Computed values

[r2SCAN] Ti2In0.75Ga0.25N (space group P63/mmc), random mixed crystal: average titanium–indium nearest-neighbour (NN) separation = 2.94 Å, average titanium–gallium nearest-neighbour (NN) separation = 2.90 Å, average first-neighbour In–In interatomic distance = 3.06 Å, average indium–gallium nearest-neighbour (NN) separation = 3.03 Å, average first-neighbour Ga–Ga interatomic distance = 2.99 Å
[r2SCAN] Cr3B2(201) slab (space group P4/mbm), outermost layer B, subsurface Cr: E_surf = 2.97 J/m²
[r2SCAN] inverse spinel In2MgO4(210) slab (space group P4122), outermost layer half a layer of Mg2O4, subsurface MgIn3O4: E_surf = 1.51 J/m²
[r2SCAN with HSE06 band edges] LaSeF (space group P63/mmc), point defect Mg_La (remark: further charges may be stable): E(0/-1) - E_VBM = 0.40 eV, E_CBM - E(0/-1) = 2.22 eV